Simulation summary

When LiCu5Br6 [P3m1] is calculated with r2SCAN with spin–orbit coupling, the valence spin splitting is 0.00 meV and the conduction spin splitting is 0.00 meV. When C28H18N6O10Zn2 [P-1, triclinic] is calculated with r2SCAN with spin–orbit coupling, the valence spin splitting is 0.00 meV, the valence spin splitting coefficient α is 0.00 eV Å, the conduction spin splitting is 0.00 meV and the conduction spin splitting coefficient α is 0.00 eV Å.